First-principles data

HSE06 run on SnCd₂S₂Se (#156), at the lattice parameters of Pb₂SnS₂Se (remark: doubtful: a control may not isolate what it is meant to, or may not be quite as described) finished: calculated minimum direct band gap = 0.953 eV